Calculated properties

binary-encounter-Bethe (BEB) theory on Hartree-Fock orbitals with an ωB97M-V threshold run on gaseous nacnac, name: the neutral radical of the N,N'-dimethyl-2,4-pentanediiminato ligand (remark: not checked against measurements) finished: electron energy at the peak of the ionization cross section = 78 eV
binary-encounter-Bethe (BEB) theory on Hartree-Fock orbitals with an ωB97M-V threshold run on gaseous MeCpH, name: 1-methylcyclopentadiene (remark: not checked against measurements) finished: electron energy at the peak of the ionization cross section = 74 eV
binary-encounter-Bethe (BEB) theory on Hartree-Fock orbitals with an ωB97M-V threshold run on gaseous CHCl3, name: trichloromethane (remark: not checked against measurements) finished: electron energy at the peak of the ionization cross section = 73 eV
binary-encounter-Bethe (BEB) theory on Hartree-Fock orbitals with an ωB97M-V threshold run on gaseous SnCl4, name: tin tetrachloride (remark: not checked against measurements) finished: electron energy at the peak of the ionization cross section = 70 eV
binary-encounter-Bethe (BEB) theory on Hartree-Fock orbitals with an ωB97M-V threshold run on gaseous SiFCl3, name: trichlorofluorosilane (remark: not checked against measurements) finished: electron energy at the peak of the ionization cross section = 78 eV
binary-encounter-Bethe (BEB) theory on Hartree-Fock orbitals with an ωB97M-V threshold run on gaseous EtC≡CEt, name: 3-hexyne (remark: not checked against measurements) finished: electron energy at the peak of the ionization cross section = 74 eV
binary-encounter-Bethe (BEB) theory on Hartree-Fock orbitals with an ωB97M-V threshold run on gaseous OCH3, name: methoxy radical (remark: not checked against measurements) finished: electron energy at the peak of the ionization cross section = 90 eV
binary-encounter-Bethe (BEB) theory on Hartree-Fock orbitals with an ωB97M-V threshold run on gaseous SnH3, name: tin trihydride (remark: not checked against measurements) finished: electron energy at the peak of the ionization cross section = 52 eV
binary-encounter-Bethe (BEB) theory on Hartree-Fock orbitals with an ωB97M-V threshold run on gaseous n-C6H14, name: hexane (remark: not checked against measurements) finished: electron energy at the peak of the ionization cross section = 75 eV
binary-encounter-Bethe (BEB) theory on Hartree-Fock orbitals with an ωB97M-V threshold run on gaseous CH2FCl, name: chlorofluoromethane (remark: not checked against measurements) finished: electron energy at the peak of the ionization cross section = 86 eV
binary-encounter-Bethe (BEB) theory on Hartree-Fock orbitals with an ωB97M-V threshold run on gaseous SiCl4, name: silicon tetrachloride (remark: not checked against measurements) finished: electron energy at the peak of the ionization cross section = 72 eV
binary-encounter-Bethe (BEB) theory on Hartree-Fock orbitals with an ωB97M-V threshold run on gaseous c-C4F6, name: hexafluorocyclobutene (remark: not checked against measurements) finished: electron energy at the peak of the ionization cross section = 120 eV
binary-encounter-Bethe (BEB) theory on Hartree-Fock orbitals with an ωB97M-V threshold run on gaseous MeC≡CMe, name: 2-butyne (remark: not checked against measurements) finished: electron energy at the peak of the ionization cross section = 72 eV
binary-encounter-Bethe (BEB) theory on Hartree-Fock orbitals with an ωB97M-V threshold run on gaseous CH2FCN, name: fluoroacetonitrile (remark: not checked against measurements; its ionization threshold is unsure) finished: electron energy at the peak of the ionization cross section = 96 eV
binary-encounter-Bethe (BEB) theory on Hartree-Fock orbitals with an ωB97M-V threshold run on gaseous CF2ClCF2Cl, name: 1,2-dichlorotetrafluoroethane (remark: not checked against measurements) finished: electron energy at the peak of the ionization cross section = 100 eV
binary-encounter-Bethe (BEB) theory on Hartree-Fock orbitals with an ωB97M-V threshold run on gaseous GaCl, name: gallium monochloride (remark: not checked against measurements) finished: electron energy at the peak of the ionization cross section = 66 eV
binary-encounter-Bethe (BEB) theory on Hartree-Fock orbitals with an ωB97M-V threshold run on gaseous NHSiMe3, name: trimethylsilylaminyl radical (remark: not checked against measurements) finished: electron energy at the peak of the ionization cross section = 74 eV
binary-encounter-Bethe (BEB) theory on Hartree-Fock orbitals with an ωB97M-V threshold run on gaseous GeF, name: fluorogermylidyne radical (remark: not checked against measurements) finished: electron energy at the peak of the ionization cross section = 69 eV
binary-encounter-Bethe (BEB) theory on Hartree-Fock orbitals with an ωB97M-V threshold run on gaseous Htriaz, name: 1,3-diisopropyltriazene (remark: not checked against measurements) finished: electron energy at the peak of the ionization cross section = 79 eV
binary-encounter-Bethe (BEB) theory on Hartree-Fock orbitals with an ωB97M-V threshold run on gaseous CH2=C=CH2, name: allene (remark: not checked against measurements) finished: electron energy at the peak of the ionization cross section = 72 eV
binary-encounter-Bethe (BEB) theory on Hartree-Fock orbitals with an ωB97M-V threshold run on gaseous (SiMe2O)3, name: hexamethylcyclotrisiloxane (remark: not checked against measurements) finished: electron energy at the peak of the ionization cross section = 78 eV
binary-encounter-Bethe (BEB) theory on Hartree-Fock orbitals with an ωB97M-V threshold run on gaseous NSi2H6, name: disilylaminyl radical (remark: not checked against measurements) finished: electron energy at the peak of the ionization cross section = 68 eV
binary-encounter-Bethe (BEB) theory on Hartree-Fock orbitals with an ωB97M-V threshold run on gaseous SF3, name: sulfur trifluoride (remark: not checked against measurements) finished: electron energy at the peak of the ionization cross section = 114 eV
binary-encounter-Bethe (BEB) theory on Hartree-Fock orbitals with an ωB97M-V threshold run on gaseous C6H6, name: benzene (remark: not checked against measurements) finished: electron energy at the peak of the ionization cross section = 74 eV
binary-encounter-Bethe (BEB) theory on Hartree-Fock orbitals with an ωB97M-V threshold run on gaseous (CF3CO)2O, name: trifluoroacetic anhydride (remark: not checked against measurements) finished: electron energy at the peak of the ionization cross section = 121 eV
binary-encounter-Bethe (BEB) theory on Hartree-Fock orbitals with an ωB97M-V threshold run on gaseous C6F14, name: perfluorohexane (remark: not checked against measurements; its ionization threshold is unsure) finished: electron energy at the peak of the ionization cross section = 130 eV
binary-encounter-Bethe (BEB) theory on Hartree-Fock orbitals with an ωB97M-V threshold run on gaseous 4-ClC6H4NH2, name: 4-chloroaniline (remark: not checked against measurements) finished: electron energy at the peak of the ionization cross section = 74 eV
binary-encounter-Bethe (BEB) theory on Hartree-Fock orbitals with an ωB97M-V threshold run on gaseous CHF2CF2, name: 1,1,2,2-tetrafluoroethyl radical (remark: not checked against measurements) finished: electron energy at the peak of the ionization cross section = 120 eV
binary-encounter-Bethe (BEB) theory on Hartree-Fock orbitals with an ωB97M-V threshold run on gaseous H2CS, name: thioformaldehyde (remark: not checked against measurements) finished: electron energy at the peak of the ionization cross section = 64 eV
binary-encounter-Bethe (BEB) theory on Hartree-Fock orbitals with an ωB97M-V threshold run on gaseous pyrimidine (remark: not checked against measurements) finished: electron energy at the peak of the ionization cross section = 81 eV
binary-encounter-Bethe (BEB) theory on Hartree-Fock orbitals with an ωB97M-V threshold run on gaseous SnH2F, name: fluorodihydridotin (remark: not checked against measurements) finished: electron energy at the peak of the ionization cross section = 72 eV
binary-encounter-Bethe (BEB) theory on Hartree-Fock orbitals with an ωB97M-V threshold run on gaseous SiF2, name: silicon difluoride (remark: not checked against measurements) finished: electron energy at the peak of the ionization cross section = 96 eV